ordered Hf₀.₅Zr₀.₅O₂ (space group Pc, no. 7), Si–Si complex (Si_Hf–Si_Hf), polar orthorhombic phase, Hf and Zr in alternate (001) planes, charge -1, spin 1/2, about C1 symmetry, nucleus: Hf with 7 O at 2.01 to 2.27 Å, 3.42 Å from the atom with the most spin
functional: r²SCAN on HSE06 geometries
remark: this charge is never the stable one
∫(ρ↑ − ρ↓) dV over the atom's Voronoi cell: 0.077 electrons

zinc-blende Si₀.₅Ge₀.₅, Ni atom occupying a Si lattice site (Ni_Si), an ordered alloy, charge +1, spin 1/2, about C3v symmetry, nucleus: Ge with 1 Ni at 2.31 Å and 3 Si at 2.41 Å, 2.31 Å from the atom with the most spin
functional: DFT-HSE06
remark: sensitive to the k-mesh
∫(ρ↑ − ρ↓) dV over the atom's Voronoi cell: 0.172 electrons
local s-channel spin population (PAW-sphere projection): 0.021 electrons
p-projected spin magnetization within the atom's PAW sphere: 0.083 electrons
atomic d spin population ρd (PAW sphere): -0.001 electrons

zinc-blende InP, Pt atom occupying an In lattice site (Pt_In), charge +1, spin 1, about Cs symmetry, nucleus: P with 1 Pt at 2.32 Å and 3 In at 2.61 to 2.64 Å, 2.32 Å from the atom with the most spin
functional: r²SCAN on HSE06 geometries
remark: the ground state is unsure
∫(ρ↑ − ρ↓) dV over the atom's Voronoi cell: 0.100 electrons

monoclinic HfO₂, Sn–O complex (Sn_Hf–Oᵢ), charge +1, spin 1/2, about C1 symmetry, nucleus: Hf with 8 O at 2.09 to 2.27 Å, 2.16 Å from the atom with the most spin
functional: DD-PBE0 on HSE06 geometries
∫(ρ↑ − ρ↓) dV over the atom's Voronoi cell: -0.013 electrons

rutile TiO₂, Tc atom occupying a Ti lattice site (Tc_Ti), charge +1, spin 1, about C2 symmetry, nucleus: Ti with 6 O at 1.88 to 2.03 Å, 3.01 Å from the atom with the most spin, mean of 2 alike
functional: DD-PBE0 on HSE06 geometries
∫(ρ↑ − ρ↓) dV over the atom's Voronoi cell: 0.011 electrons

beta-SiC, Pt atom occupying a Si lattice site (Pt_Si), 3C polytype, charge 0, spin 1, about Cs symmetry, nucleus: C with 3 Si at 1.84 to 1.88 Å and 1 Pt at 2.05 Å, 2.05 Å from the atom with the most spin
functional: r²SCAN on HSE06 geometries
remark: the ground state is unsure
∫(ρ↑ − ρ↓) dV over the atom's Voronoi cell: 0.207 electrons

diamond cubic Si (space group Fd3̄m, no. 227), Au–Sb complex (Au_Si–Sb_Si), charge -1, spin 1/2, about Cs symmetry, nucleus: Si with 4 Si at 2.36 to 2.37 Å, 5.89 Å from the atom with the most spin, mean of 2 alike
functional: DFT-HSE06
∫(ρ↑ − ρ↓) dV over the atom's Voronoi cell: 0.035 electrons
local s-channel spin population (PAW-sphere projection): 0.004 electrons
p-projected spin magnetization within the atom's PAW sphere: 0.013 electrons
atomic d spin population ρd (PAW sphere): 0.001 electrons

monoclinic ZrO₂, Al–H complex (Al_Zr–Hᵢ), charge -1, spin 1/2, about C1 symmetry, nucleus: Zr with 7 O at 2.03 to 2.31 Å, 3.92 Å from the atom with the most spin
functional: DFT-HSE06
remark: this charge is never the stable one
∫(ρ↑ − ρ↓) dV over the atom's Voronoi cell: 0.028 electrons
local s-channel spin population (PAW-sphere projection): 0.002 electrons
atomic d spin population ρd (PAW sphere): 0.023 electrons

wurtzite ZnO (space group P6₃mc, no. 186), Cu–Na complex (Cu_Zn–Na_Zn), charge 0, spin 1, about Cs symmetry, nucleus: Cu with 4 O at 1.84 to 1.93 Å, part of the defect and with the most spin
functional: DFT-HSE06
∫(ρ↑ − ρ↓) dV over the atom's Voronoi cell: 1.002 electrons
local s-channel spin population (PAW-sphere projection): -0.009 electrons
p-projected spin magnetization within the atom's PAW sphere: 0.018 electrons
atomic d spin population ρd (PAW sphere): 0.971 electrons

zinc-blende GaAs (space group F4̄3m, no. 216), N–Se complex (N_As–Se_As), charge 0, spin 1/2, about Cs symmetry, nucleus: Ga with 1 N at 2.07 Å and 3 As at 2.49 to 2.50 Å, 3.29 Å from the atom with the most spin
functional: r²SCAN on HSE06 geometries
remark: this charge is never the stable one; the cell is far too small for this state
∫(ρ↑ − ρ↓) dV over the atom's Voronoi cell: 0.030 electrons

sapphire (Al₂O₃), C–C complex (C_O–C_O), charge +1, spin 1/2, about C1 symmetry, nucleus: C with 1 C at 1.32 Å and 3 Al at 2.02 to 2.09 Å, part of the defect and with the most spin
functional: r²SCAN on HSE06 geometries
∫(ρ↑ − ρ↓) dV over the atom's Voronoi cell: 0.341 electrons

rutile SnO₂, Ga–Nb complex (Ga_Sn–Nb_Sn), charge +1, spin 1/2, about Cs symmetry, nucleus: Sn with 6 O at 2.05 to 2.09 Å, 4.85 Å from the atom with the most spin, mean of 2 alike
functional: r²SCAN on HSE06 geometries
∫(ρ↑ − ρ↓) dV over the atom's Voronoi cell: 0.000 electrons

wurtzite AlN (space group P63mc), Si on Al's site next to Ti on Al's site, charge -1, spin 3/2, about C1 symmetry, nucleus: Ti with 4 N at 2.07 to 2.24 Å, part of the defect and with the most spin
functional: DD-PBE0 on HSE06 geometries
∫(ρ↑ − ρ↓) dV over the atom's Voronoi cell: 1.859 electrons

zinc-blende GaP (space group F-43m), Te on P's site next to a vacancy of P, charge +1, spin 1/2, about C1 symmetry, nucleus: P with 4 Ga at 2.35 to 2.36 Å, 5.91 Å from the atom with the most spin
functional: r²SCAN on HSE06 geometries
remark: this charge is never the stable one
∫(ρ↑ − ρ↓) dV over the atom's Voronoi cell: 0.035 electrons

wurtzite GaN (space group P63mc), B on Ga's site next to Mn on Ga's site, charge -1, spin 5/2, about C1 symmetry, nucleus: Mn with 4 N at 2.07 to 2.12 Å, part of the defect and with the most spin
functional: PBEsol on HSE06 geometries
∫(ρ↑ − ρ↓) dV over the atom's Voronoi cell: 4.353 electrons

beta-Si3N4 (space group P63/m), Rh on Si's site, charge -1, spin 1, about C1 symmetry, nucleus: Si with 4 N at 1.66 to 1.76 Å, 2.91 Å from the atom with the most spin
functional: PBEsol on HSE06 geometries
∫(ρ↑ − ρ↓) dV over the atom's Voronoi cell: 0.022 electrons

HfSiO4 (space group I41/amd), Mn on Hf's site, charge +1, spin 2, about Cs symmetry, nucleus: Mn with 6 O at 1.89 to 2.10 Å, part of the defect and with the most spin
functional: DFT-HSE06
remark: the ground state is unsure
∫(ρ↑ − ρ↓) dV over the atom's Voronoi cell: 3.115 electrons
local s-channel spin population (PAW-sphere projection): 0.017 electrons
p-projected spin magnetization within the atom's PAW sphere: 0.028 electrons
atomic d spin population ρd (PAW sphere): 3.064 electrons

A-type La₂O₃, Y atom occupying a La lattice site (Y_La), charge -1, spin 1/2, about Cs symmetry, nucleus: La with 7 O at 2.35 to 2.83 Å, 3.83 Å from the atom with the most spin, mean of 2 alike
functional: DD-PBE0 on HSE06 geometries
remark: the defect's images may have set the spin's place
∫(ρ↑ − ρ↓) dV over the atom's Voronoi cell: 0.071 electrons

alpha-quartz SiO2 (space group P3221), Ga on Si's site next to interstitial Li, charge +1, spin 1/2, about C1 symmetry, nucleus: Si with 4 O at 1.59 to 1.70 Å, 1.7 Å from the atom with the most spin
functional: PBEsol on HSE06 geometries
remark: HSE06, which gave the structure, may spread the hole too far
∫(ρ↑ − ρ↓) dV over the atom's Voronoi cell: -0.010 electrons